formula	system	functional	remark	result
O2 adsorbed on the Si/Ti termination of Ti5Si3(0001)	-	optB88-vdW//rev-vdW-DF2	the same calculation in rev-vdW-DF2 missed its lab check on binding energies; the program warned about an electronic state; some starts fell apart, so it may be short-lived	Gibbs adsorption energy within the harmonic approximation at 200 °C and 10 Pa -1.30 eV; Gibbs adsorption energy within the harmonic approximation at 300 °C and 10 Pa -1.05 eV; Gibbs adsorption energy within the harmonic approximation at 400 °C and 10 Pa -0.81 eV
trivalent Si center back-bonded to two N atoms and one O atom near the Si(001)/Si2N2O interface	3.5 Å into the amorphous Si2N2O from interface 1, total charge 0, reaction: Si• + HCl → Si-Cl + H	hybrid DFT (HSE06)	one path at one site in one model; an end point may not be fully relaxed; more than one step, with one saddle converged; the path dips below its start; not checked against measurements	ΔE‡ (forward) 0.31 eV